Task: estimate the dielectric-dependent range-separated hybrid r²SCAN result for an adatom of Al on free-standing monolayer GeSe (puckered) (remark: the same atoms are lower as another defect; such values missed their lab check).
Answer: transition level ε(+/0) measured from the VBM 1.30 eV, transition level ε(+/0) measured down from the CBM 1.35 eV, absolute (+1/0) transition level (vacuum level = 0) -4.21 eV, transition level ε(0/-) measured from the VBM 1.62 eV, transition level ε(0/-) measured down from the CBM 1.03 eV and absolute (0/-1) transition level (vacuum level = 0) -3.89 eV